Calculated properties

Q: What does DFT-HSE06 give for K₃ClBr₂ in P3̄m1 (at 1.5 GPa)?
A: The calculated Eg (direct) is 5.949 eV.

Q: What does DFT-HSE06 give for MgSrC₂O₆ in R3̄?
A: The calculated Eg (direct) is 7.296 eV.

Task: estimate the DD-r²SCANH+SOC result for AlHg₂AgSe₄ in I4̄2m.
Answer: calculated Eg (direct) 0.946 eV

Task: estimate the DFT-r2SCAN result for MgPbSrO₂ICl in Cm (using the SrPbCdO₂ICl cell parameters).
Answer: calculated Eg (direct) 3.547 eV

Task: estimate the r²SCAN+D3(BJ) result for SeO₂ in P4₂/mbc (strained +0.75% in shear between [110] and [001]).
Answer: calculated Eg (direct) 4.316 eV

Q: What does HISS+SOC give for GaIn₃Sb₄ in Pmm2?
A: The calculated Eg (direct) is 0.308 eV.

Q: What does HSE06+D3(BJ) give for GeZr₄S₃Se₇ in P3m1?
A: The calculated Eg (direct) is 1.198 eV.

Task: estimate the DFT-HSE06 result for Al₄InP₅ in R3m ((0001)-plane biaxial strain: -0.5%).
Answer: calculated Eg (direct) 2.886 eV